Computed values

## BaCa3Zr4O12 (P-42m)
DFT-LDA results
remark: doubtful: it includes the strain energy of another functional's geometry
energy of formation: -3.62 eV per atom